[HSE06 hybrid DFT] Si vacancy with added 3 H near the interface of pseudomorphic Si0.75Ge0.25 on Si(001), Si0.75Ge0.25 side of interface 1, d = 3.4 Å (remark: one site in one model; a nearby site is lower; a lower state of another sort isn't counted; not checked against measurements): binding energy (positive if bound) relative to 3 free H atoms (charge 0 before and after) = 8.77 eV, binding energy (positive if bound) relative to 3 free H atoms (charge -1 before and after) = 8.73 eV, binding energy (positive if bound) relative to 3 free H atoms (Fermi level at the VBM of Si0.75Ge0.25) = 8.81 eV